r²SCAN ΔSCF on r²SCAN+rVV10 geometries run on α-cristobalite SiO2(101) surface with 4.9 single silanol groups per nm², C atom (in C6H18SbSi2Zn; bonded to 3 H and Si; one of 6 alike) of the adsorbed product of the step O-ZnCl* + Sb(SiMe3)3 → O-Zn(Sb(SiMe3)2)* + SiMe3Cl (earlier: ZnCl2 binds at O-H and loses Cl as HCl), surface concentration Γ = 0.61 nm⁻² (remark: not checked against measurements; the product may have lower forms) finished: initial-state part of the C 1s shift (relative to C bonded to 3 H and Si in gaseous Sb(SiMe3)3) = 0.53 eV
r²SCAN+rVV10 run on a shorted capacitor of polar (Pca21) ZrO2 (111) between Ru(0001) electrodes, 6 cation planes thick, hcp Ru strained to fit the film, abrupt single-domain model, polarization counted from cubic fluorite, polarized from bottom to top, with one O vacancy just under cation plane 2 from the bottom (by its place in the cubic fluorite), on a site that is threefold in the bulk, one per 46 Å², neutral cell, planes counted from the interface that the polarization points away from (remark: not checked against measurements; the defect may be spread over several sites) finished: band shift due to the defect at cation plane 1, relative to E_F = -0.07 eV, band shift due to the defect at cation plane 2, relative to E_F = -0.03 eV, band shift due to the defect at cation plane 3, relative to E_F = -0.07 eV, band shift due to the defect at cation plane 4, relative to E_F = -0.03 eV, band shift due to the defect at cation plane 5, relative to E_F = -0.01 eV, band shift due to the defect at cation plane 6, relative to E_F = 0.00 eV
HSE06 on r²SCAN geometries run on amorphous indium gallium zinc oxide with an atomic ratio of In:Ga:Zn = 2:1:2, H atom (neighbours Zn at 1.70 Å (which has 4 O), Zn at 1.83 Å (4 O); nearest O at 2.54 and 2.61 Å) at interstitial H (charge -1; as H on metal; nearest metals Zn at 1.7 Å, Zn at 1.8 Å, In at 3.0 Å, Ga at 3.0 Å and In at 3.2 Å) (remark: such values missed their lab check, which had only other elements; a learned potential made the glass; usually not the lowest form at this charge) finished: nuclear quadrupole coupling constant C_Q of ²H = 0.060 MHz, quadrupolar asymmetry = 0.08
HSE06 ΔSCF on r²SCAN+rVV10 geometries run on amorphous HfO2 with 6.7 F per nm², C atom (bonded to H and 2 O) of intact adsorbed HCOOH, coverage 0.84 per nm² (remark: its lab check passed, but had no case like this; one small patch, and a learned potential made the glass; the surface is metastable, as it has a lower form; at best metastable, as a reacted form is lower; a bond of the surface opens; less sure, as electrons probably drifted into a level that the hole pulls down) finished: C 1s binding energy (referenced to the vacuum level of the adsorbate-free surface, calibrated to one measured line) = 295.45 eV
r²SCAN+rVV10 run on individual zinc atom on otherwise adsorbate-free NiSi(010) (Pnma indexing, smallest lattice constant b) (remark: probably depends on the cell's size; the thin slab distorts; the surface is metastable, as it has a lower form) finished: d_TS(ad–Si), shortest, lowest-barrier hop = 2.32 Å, adatom z coordinate at the saddle point of the easiest hop, with the clean surface's topmost atom at z = 0 = 1.39 Å, q_Bader(TS), lowest-barrier hop = 0.17 e, magnitude of the adatom's Hirshfeld magnetic moment (spin only) at the easiest hop's transition state = 0.00 μ_B
PBEsol on r²SCAN geometries run on amorphous TaN with one added Si atom, largest interstitial voids as initial sites, relaxed, arithmetic mean over sites (remark: not checked against measurements; a learned potential made the glass; the glass settled further at some sites; an estimate, as the glass settled further at some sites) finished: solution energy with bulk silicon as the reference state = 0.29 eV
r²SCAN run on CSi (P6_3mc, hexagonal), Ti substituting for Si at an a-type threading edge dislocation (TED), 4H polytype, b = 1/3⟨11-20⟩, line direction [0001], slip plane (1-100), lowest-energy core found, defect spacing 10.1 Å along the line (remark: this method missed its lab check in Si; may not be converged with the cell's size; a better reconstructed core would probably bind less) finished: E_b to the dislocation (q = 0, E_b > 0 attractive) = 2.56 eV
LAK on r²SCAN geometries run on amorphous oxide of In and Ga in the atomic ratio 1:2, O atom (bonded to 1 In and 2 Ga; 2.61 Å from the defect) at an O vacancy holding one H (charge -1; as H on metal; the missing O was bonded to 2 In and 2 Ga; nearest metals In at 1.8 Å, Ga at 2.0 Å, In at 2.1 Å, Ga at 2.5 Å and Ga at 3.7 Å) (remark: such values missed their lab check; a learned potential made the glass; metals trap two of the electrons, and in HSE06 such forms are almost never as stable as charge +1) finished: C_Q (e²qQ/h) of ¹⁷O = 5.10 MHz
r²SCAN on HSE06 geometries run on monoclinic O2Zr, osmium-for-zirconium substitution (Os_{Zr}), charge +3, spin 1/2, about C1 symmetry, nucleus: Os with 7 O at 1.82 to 2.20 Å, part of the defect and with the most spin (remark: transition-metal guests' couplings missed their lab check; the orbital term is left out, and may be large; the isotropic part lacks core polarization; in a test radical the isotropic part was over 25% off the all-electron value) finished: ¹⁸⁹Os anisotropic hyperfine parameter b (A_∥ = a + 2b) = 71.7 MHz
r²SCAN run on am-Ga2O3, 72 Ga atoms, no defects, quench #8 (remark: such values missed their lab check; a learned potential made the glass) finished: ⁷¹Ga C_Q magnitude averaged over all sites = 17.0 MHz, mean abs(C_Q) of ⁷¹Ga (38 sites, Ga–O CN = 4) = 17.3 MHz, mean abs(C_Q) of ⁷¹Ga (28 sites, Ga–O CN = 5) = 17.4 MHz, mean abs(C_Q) of ⁷¹Ga (6 sites, Ga–O CN = 6) = 13.2 MHz
PBEsol on HSE06 geometries run on hexagonal GaN, pair made of a fluorine-for-nitrogen substitution and a phosphorus-for-nitrogen substitution (F_{N}–P_{N}), charge +1, spin 1/2, about C1 symmetry, nucleus: Ga with 2 N at 1.92 Å and 1 P at 2.23 Å, with the most spin (remark: this charge is never the stable one) finished: ⁶⁹Ga nuclear quadrupole coupling eQV_zz/h = 40.1 MHz, net unpaired spin inside the atomic Voronoi polyhedron = 0.280 electrons
r²SCAN run on O-deficient site (V_O) with added N close to the a-SiO2/a-InGaZnO4 interface, d_int = 2.2 Å (in a-InGaZnO4, from interface #2) (remark: one site in one model; the glass itself may hold the carrier; the same calculation in HSE06 missed its lab check) finished: ε(0/-1) − E_VBM, a-InGaZnO4 = 1.43 eV
r²SCAN + T-matrix and Boltzmann transport run on α-Al2O3 (R-3c, rhombohedral), iron interstitial defect (Fe_{i}), defects with charge +1 and 3 unpaired electrons, no phonon scattering by free carriers, mean over crystal directions (remark: this method missed its lab check on dopants that give free carriers; the defect's scattering is probably a little low; leaves out scattering by the defect's spin or reorientation) finished: lattice thermal conductivity κ_L (300 K, 1e17 defects/cm³) = 39.5 W m⁻¹ K⁻¹, κ_ph (T = 300 K, n_def = 1 × 10¹⁸ cm⁻³) = 39.3 W m⁻¹ K⁻¹, phonon contribution to the thermal conductivity at room temperature with 1 × 10¹⁹ defects per cm³ = 37.5 W m⁻¹ K⁻¹, lattice thermal conductivity at room temperature for a defect concentration of 1 × 10²⁰ cm⁻³ = 28.1 W m⁻¹ K⁻¹, κ_L at room temperature with 1 × 10²¹ defects/cm³ = 13.4 W m⁻¹ K⁻¹
r²SCAN+rVV10 with HSE06 band edges run on BiSbTe3 (P2/m, monoclinic), manganese-for-bismuth substitution (Mn_{Bi}), chemically ordered alloy, elemental reservoirs (Δμ_i = 0 for all species) (remark: an unsure finite-size correction; not checked against measurements) finished: formation energy (E_F = E_g/2) = -0.56 eV, ground-state defect charge for E_F − E_V = E_g/2 = -1 e
r²SCAN+rVV10 run on fluorinated wurtzite ZnO(10-10), with 11.9 F per nm², Ti atom (in Cl3Ti; bonded to 3 Cl, and to O and F of the surface) of reacted TiCl4 (split into Cl3Ti (on F, O and Zn) and Cl (on Zn)), coverage 0.75 per nm² (remark: the surface is metastable, as it has a lower form; other products may be lower) finished: shortest Ti–Cl bond = 2.18 Å, longest Ti–Cl bond = 2.61 Å, Ti–O bond length to the surface = 1.80 Å, Ti–F bond length to the surface = 1.86 Å, vertical offset Δz from the highest non-H atom of the pre-adsorption surface = 0.2 Å
transition-state theory on rev-vdW-DF2//r²SCAN+rVV10 run on NH-terminated TiN(111) with NH at every N site of the next layer, reaction N-Ti(NEtMe)3* + NH3 → N-Ti(NH2)(NEtMe)2* + HNEtMe (co-reactant's ligand exchange; following N-H* + Ti(NEtMe)4 → N-Ti(NEtMe)3* + HNEtMe; the grafted Ti is bonded to one N of the surface), 0.93 nm² supercell (remark: r2SCAN+rVV10 missed its lab check on barriers; a lower path may exist) finished: base-10 logarithm of the per-site rate (s⁻¹, per free site) of barrier crossing from the gas at 1 Torr and 100 °C = -18.1, base-10 logarithm of the per-site rate (s⁻¹, per free site) of barrier crossing from the gas at 1 Torr and 200 °C = -13.8, base-10 logarithm of the per-site rate (s⁻¹, per free site) of barrier crossing from the gas at 1 Torr and 300 °C = -11.1, base-10 logarithm of the per-site rate (s⁻¹, per free site) of barrier crossing from the gas at 1 Torr and 400 °C = -9.1, log10 of the rate constant in s⁻¹ from the adsorbed state at 100 °C = -12.5, log10 of the rate constant in s⁻¹ from the adsorbed state at 200 °C = -7.5